tetragonal CdMg4S5 in I-4m2 was studied in r2SCAN meta-GGA, where its no equals 2.016 and its refractive index for polarisation parallel to the c-axis equals 2.008. orthorhombic BaCaSb2Zn in Cmc21 was studied in HSE06 + SOC, where its intrinsic Seebeck coefficient along the c axis at 300 K equals 437 μV K⁻¹, its intrinsic Seebeck coefficient along the c axis at 600 K equals 243 μV K⁻¹ and its intrinsic Seebeck coefficient along the c axis at 900 K equals 187 μV K⁻¹. Within r2SCAN and HSE06, NiC4N6 in P42/mnm is found to have a static dielectric constant κ of 3. Holes in hexagonal AuGePr in P63mc was studied in HSE06 hybrid DFT, where its Seebeck coefficient at 900 K and a carrier concentration of 1e+18 cm⁻³ equals -12 μV K⁻¹, its Seebeck coefficient at 900 K and a carrier concentration of 1e+19 cm⁻³ equals -12 μV K⁻¹, its Seebeck coefficient at 900 K and a carrier concentration of 1e+20 cm⁻³ equals -10 μV K⁻¹ and its Seebeck coefficient at 900 K and a carrier concentration of 1e+21 cm⁻³ equals 17 μV K⁻¹.